Simulation summary

r²SCAN+rVV10 gives rhombohedral Ag₃Cs₃As₂ in R3̄m a net spin moment of 0.00 Bohr magnetons per atom.
r2SCAN predicts that cubic Mn₂MoTa in Fm3̄m has a formation energy per atom of 0.13 eV per atom.
r2SCAN predicts that Ba2SnMo2N4 in Immm has a crystal density of 4.73 g/cc, an energy above the convex hull of competing phases of 271 meV atom⁻¹, a crystal binding energy relative to isolated atoms of 4.75 eV per atom and a density of states at the Fermi level of 0.19 per eV per atom.
r2SCAN predicts that tetragonal SnCoSi₂ in P4/mmm has a maximum atomic magnetic moment μ_max of 0.97 μB, a saturation magnetization of 0.19 T, an absolute DOS spin polarization at E_F of 5 % and an energy change from FM to the most stable non-FM ordering of 6 meV per magnetic atom.
r²SCAN+rVV10 predicts that P4O4Te2 in I-4 has a volume of 22.0 Å3/atom.
r2SCAN gives cubic Al₈Ga₆ZnIrSc₁₆ in Fm3̄m a formation energy per atom of -0.56 eV per atom.
r²SCANh predicts that LiAgMgSiS4 in Pc has a calculated minimum direct energy gap of 3.99 eV, a calculated band gap with SOC of 3.99 eV, a crystal density of 2.91 g/cc and an energy above the convex hull of competing phases of 1 meV atom⁻¹.
r²SCAN+U gives Au5VO4 in C2/c a net spin moment of 0.00 Bohr magnetons per atom.
r²SCAN+U gives orthorhombic CrMnBO₄ in Pnma (remark: the magnetic order is undecided) an energy change from FM to the most stable non-FM ordering of -46 meV per magnetic atom.
r2SCAN gives monoclinic La₂Ba₃Sb₄ in P2₁/m a crystal density of 5.66 g/cc, an energy above the convex hull of competing phases of 31 meV atom⁻¹ and a crystal binding energy relative to isolated atoms of 4.08 eV per atom.
r2SCAN gives the tetragonal MnTa(103) surface in P4/nmm a WF of 4.28 eV.
r2SCAN predicts that Fe5SiB2 in I4/mcm has a magnetization μ_0M (r2SCAN) of 1.67 T.
r²SCAN+U gives rhombohedral Li₂MnO₆ in R3̄ a crystal density of 3.14 g/cc and an energy above the convex hull of competing phases of 278 meV atom⁻¹.
r2SCAN predicts that Na2VMnH6 in Fm-3m has a net spin moment of 0.00 Bohr magnetons per atom.
r2SCAN gives orthorhombic Mo₄C₃ in Pmn2₁ (spin polarisation off) a crystal density of 8.83 g/cc, a crystal binding energy relative to isolated atoms of 6.56 eV per atom and a density of states at the Fermi level of 0.39 per eV per atom.
r2SCAN predicts that Li4O3 in R3m has a maximum atomic magnetic moment μ_max of 0.33 μB, a saturation magnetization of 0.02 T and an absolute DOS spin polarization at E_F of 21 %.
r2SCAN gives rhombohedral Ni₃MnMg₂ in R3̄m a formation energy per atom of -0.17 eV per atom.
r2SCAN gives Fe3Co3Ga2 in Pmmm a crystal density of 8.55 g/cc, an energy above the convex hull of competing phases of 61 meV atom⁻¹, a crystal binding energy relative to isolated atoms of 4.39 eV per atom and a density of states at the Fermi level of 0.36 per eV per atom.
r²SCAN0 predicts that orthorhombic sodium tetrachloroberyllate in Pnma has a formation energy per atom of -1.96 eV per atom. In experiments on Na2BeCl4 (phase not stated), the formation enthalpy is -1324.2 kJ/mol (298 K).
r²SCAN+rVV10 predicts that orthorhombic lithium bismuthate in Pccn has a crystal density of 7.57 g/cc, an energy above the convex hull of competing phases of -6 meV atom⁻¹ and a crystal binding energy relative to isolated atoms of 3.94 eV per atom.
r2SCAN gives the tetragonal GaFe₅Mn₂N₈(112) surface in I4̄m2 a WF of 4.55 eV.
r2SCAN gives triclinic OsNa₂F₇ in P1̄ a formation energy per atom of -2.45 eV per atom.
r2SCAN predicts that orthorhombic Ga₂Ni₂Cr in Cmcm has a maximum atomic magnetic moment μ_max of 2.86 μB, a saturation magnetization of 0.00 T, an absolute DOS spin polarization at E_F of 0.00 % and an energy change from FM to the most stable non-FM ordering of -472 meV per magnetic atom.
r2SCAN predicts that orthorhombic HfCaGe₂ in Pnma has a formation energy per atom of -0.60 eV per atom.
r²SCAN+rVV10 gives trigonal Sc₂Si₅Sb₃ in P3m1 (spin polarisation off) a crystal density of 4.19 g/cc, a crystal binding energy relative to isolated atoms of 4.42 eV per atom and a density of states at the Fermi level of 0.15 per eV per atom.
r²SCANh predicts that CaY2H6 in Immm has a volume of 12.1 Å3/atom.
r²SCAN+rVV10 predicts that trigonal BPSe₃ in P3̄ has a net spin moment of 0.00 Bohr magnetons per atom.
r²SCAN+U gives rhombohedral TiGd₃O₆ in R3 a formation energy per atom of -3.58 eV per atom.
r2SCAN gives Pd2HfO5 in Imm2 a formation energy per atom of -1.57 eV per atom.
r²SCAN+rVV10 predicts that monoclinic KTeCl₆ in C2/c has a formation energy per atom of -1.09 eV per atom.
r²SCAN+rVV10 gives TiO(NO3)2 in Pnma a volume of 11.6 Å3/atom.
r2SCAN predicts that Mn2IrAl in P1 has a volume of 14.6 Å3/atom.